Simulation summary

r²SCAN predicts that Y2Ti3MoO12 (P21/c) has a density of 4.93 g/cm³, an energy above competing phases of 2 meV/atom and a cohesive energy of 6.72 eV/atom.
GGA-PBE predicts that orthorhombic Ca2Pd2Cd intermetallic (Immm, No. 71) has a density of 5.80 g/cm³, an energy above competing phases of -34 meV/atom, a cohesive energy of 3.06 eV/atom and a states at Fermi level of 0.43 per eV per atom.